First-principles data

rev-vdW-DF2 predicts that c-[CH2CHCHCH2CHCHCHCH]* + O* → c-[CH2CHCHCHCHCHCHCH]* + OH* on Rh(100) (remark: not checked against measurements) has a ΔE_rxn (species adsorbed separately) of -0.51 eV.
r²SCAN+rVV10//rev-vdW-DF2 predicts that CNH(a) → CN(a) + H(a) on RuAl(110)-Al/Ru (remark: not checked against measurements; the slab's lower magnetic state isn't used) has a ΔE_rxn (species adsorbed separately) of -0.35 eV.